DFT results

crystal  case  theory  remark  result
T-phase (P42/nmc) ZrO2 (101) film with 6 layers of metal ions and vacuum on both sides  indexed on a 3.6 × 3.6 × 5.2 Å cell, with 2 H2O taken up on each face, doped with 1 Al for Zr and 1 interstitial H per 45 Å² cell, dopants in the second cation layer  PBEsol on r2SCAN+rVV10 geometries  not checked against measurements  E_sol (from α-Al2O3 and H2O, releasing m-ZrO2) 0.461 eV per Al
free-standing 6-cation-layer (0001) slab of hexagonal P-3m1 La2O3  bare (2×2) cell, 1 Al_La per 53 Å², dopants in the cation layer beneath the outermost one, indexed on a 3.9 × 3.9 × 6.1 Å cell  r2SCAN+rVV10  not checked against measurements  solution energy (taking up corundum and giving off hexagonal La2O3) 1.223 eV per Al; doping-induced change in the vacuum level difference (dopant-side surface minus opposite surface) 0.61 eV